Simulation summary

Stillinger-Weber (force field) gives Zn<sub>3</sub>HgS<sub>3</sub>Te (space group P3m1, trigonal) a B<sub>0</sub> of 96 GPa.

PBEsol+D3 gives TlNaS<sub>2</sub> (space group R-3m, rhombohedral) a volume per atom of 21.2 Å^3/atom.

PET-OMAD-S (machine-learned potential) gives Zn<sub>3</sub>Hg<sub>2</sub>S<sub>2</sub>Se<sub>3</sub> (space group R3m, rhombohedral) (remark: without LO-TO splitting) a highest-frequency Γ mode without LO–TO splitting of 311 cm^-1.

PBEsol predicts that SnZn<sub>2</sub>O<sub>4</sub> (space group Cmmm, orthorhombic) has an enthalpy of formation of -1.57 eV per atom.

r²SCAN predicts that BaSiP<sub>2</sub>O<sub>8</sub> (space group C2/m, monoclinic) (remark: doubtful) has a harmonic average of the effective mass of holes over crystal directions of 2.094 m_0.

r²SCAN gives Bi<sub>2</sub>Sc<sub>6</sub>SbS<sub>3</sub> (space group C2/m, monoclinic) (-0.8% uniaxial strain along [010]) a distance from antimony to the furthest atom in its first coordination sphere of 2.915 angstrom and an average transverse strain of 0.205 %.

PBEsol gives Co2AgGa2 (space group P-3m1) a volume per atom of 14.1 Å^3/atom.

PBEsol gives ordered YAs<sub>0.75</sub>Sb<sub>0.25</sub> (space group Cmmm, orthorhombic) a volume per atom of 25.0 Å^3/atom.

WC+SOC gives SrMg2Y (space group P4/mmm) a calculated energy band gap of 0.00 eV.

r2SCAN+SOC gives Ga<sub>6</sub>P<sub>3</sub>NSb<sub>2</sub> (space group Cm, monoclinic) a mean density of states in a window of roughly ±0.4 eV centred on E<sub>F</sub> of 0.066 states/eV per atom.

r²SCAN gives ZnAlCu<sub>2</sub>Mg<sub>8</sub> (space group P422, tetragonal) (-1% uniaxial strain along [001]) a calculated energy band gap of 0.00 eV.

HSE03 predicts that ZnLaPO (space group R-3m, rhombohedral) (-4.5% uniaxial strain along [11-20]) has a lowest q = 0 optical phonon frequency ν<sub>opt</sub> (minus sign if imaginary) of 77.62 cm^-1.